incoming Cl atom adsorbed on Rh(211) with 23.4 Si per nm² already on the surface, slab cell with a surface area of 1.07 nm²; rev-vdW-DF2 (remark: the surface itself rearranges; the layer rearranges into a lower form than its reference; an adsorbed state may be short-lived; the layer has a lower arrangement that the search missed); shortest bond from adsorbate Cl to surface Si: 2.10 Å
amorphous Si2N2O surface model with NH2, OH and NH groups at respective areal densities of 1.7, 3.4 and 3.4 nm⁻², inhibitor layer of butanethiol (bound by BuSH + NH2* → C4H9S* + NH3), 1.18 nm² supercell, coverage of 0.8 molecules/nm²; r2SCAN+rVV10 (remark: one patch of a glass that a learned potential made; the slab has a lower form; this layer may not form); fraction of the surface covered by the molecules' van der Waals spheres: 0.30; diameter of the widest opening: 6.9 Å; mean height of the molecules' top atoms above the surface: 2.7 Å
beta-Si3N4 (P63/m), interstitial Si, charge -1, spin 1/2, about Cs symmetry, nucleus: Si with 1 N at 2.08 Å and 1 Si at 2.28 Å, part of the defect and with the most spin; PBEsol on HSE06 geometries; net spin on the atom (in its Voronoi cell): 0.606 electrons
a-SiO2 with a surface OH coverage of 4.1 per nm², reaction O-H* + HfCp(NMe2)3 → O-Hf(C5H5)(NMe2)2* + HNMe2 (HfCp(NMe2)3 = (cyclopentadienyl)tris(dimethylamido)hafnium) at a full inhibitor layer of butyl(dimethylamino)dimethylsilane (bound by SiMe2(nBu)(NMe2) + H* → SiC6H15* + C2H7N; 2.1 per nm²), 1.45 nm² surface unit cell, gas-phase pressure of 10 Pa; transition-state theory on optB88-vdW//r2SCAN+rVV10 (remark: not checked against measurements; a spectator ligand has slipped on or left its metal; an unconfirmed saddle; one patch of a glass that a learned potential made; the slab has a lower form; with estimated vibrations); log10 of the reverse rate constant in s⁻¹ (250 °C): 12.3
Pt(CH3)3 adsorbed on Pt(111); optB88-vdW//rev-vdW-DF2 (remark: the same calculation in rev-vdW-DF2 missed its lab check); formation energy (against Pt(s), CH4(g) and H2(g)): 1.59 eV
the reaction CH3C(CH2)CH2* → tmm* + H* on N-terminated ε-TaN(10-11), tmm: trimethylenemethane; r2SCAN+rVV10//rev-vdW-DF2 (remark: not checked against measurements); reaction energy (each species adsorbed separately): -0.91 eV
(110) facet of ZnF2, reaction Zn* + F* + SiBr4(g) → ZnBr* + SiFBr3(g) at a top Zn atom (originally bonded to 5 F), 1.65 nm² slab cell; rev-vdW-DF2//r2SCAN+rVV10 (remark: not checked against measurements); reaction energy of the ligand's uptake: -0.92 eV
Si–O bond cleavage in Si(OSiH3)2(OH)-OSiH3 (a cluster model of SiO2) by aqueous NH2OH attacking through its O atom, associative attack at 1 molar etchant, with 3 more water molecules included explicitly; ωB97M-V/C-PCM//B3LYP-D4 (remark: this method missed its lab check); Gibbs energy of the reactant complex relative to the separated reactants (25 °C): 32.8 kJ/mol; Gibbs energy of the first transition state relative to the separated reactants (Si-O forms, 25 °C): 50.6 kJ/mol; Gibbs energy of the first intermediate relative to the separated reactants (adduct, 25 °C): 37.1 kJ/mol; Gibbs energy of the second intermediate relative to the separated reactants (adduct, 25 °C): 93.7 kJ/mol; Gibbs energy of the product complex relative to the separated reactants (25 °C): 51.0 kJ/mol